DFT results

Compound; Space group; System; Functional; Remark; Result
Mg4SiGeO8; F-43m; -; WC; doubtful; direction-averaged hole mass mh (harmonic mean) 2.105 m0
OsGaIn; I4mm; -; PET-OMat-S (machine-learned potential); -; "second-order elastic constant C44 89.80 GPa; Poisson's ratio νH in the Hill approximation 0.267; polycrystalline longitudinal elastic wave velocity vl 4.258 km/s; S-wave velocity of the polycrystalline material 2.403 km/s; ΘD (elastic) 310.1 K"
YScC; P2/m; +0.8% uniaxial strain along [010]; r²SCAN; -; calculated band-gap energy 0.00 eV
YPt2Al; R-3m; -; SCAN; -; atomic volume 18.7 Å³/atom